Computed values

According to r2SCAN, a Pd atom occupying a Zr lattice site in monoclinic ZrO2 (net magnetization 0 μB (q = -2), 1 μB (q = -3)) (remark: the host also self-traps holes; such values missed their lab check) has a FWHM at 0 K of the luminescence from hole capture by a centre of charge -3 of 0.59 eV. At the DD-r²SCAN level, a C monovacancy adjacent to Si on the C site in 4H-SiC (kk configuration on C sites, total magnetic moment 0 μ_B for q = +2 and 1 μ_B for q = +1) (remark: such values missed their lab check) shows an emission linewidth at 0 K for electron capture by the +2 charge state of 0.37 eV and a FWHM at 0 K of the luminescence from hole capture by a centre of charge +1 of 0.37 eV.